Calculated properties

When C40 TaSi$_{2}$ (P6$_{4}$22) is calculated with PET-MAD-S 1.6 (machine-learned potential), the formation energy is -0.46 eV per atom. Experiment gives it a formation enthalpy of -28.5 kcal/mol (hexagonal, 298 K).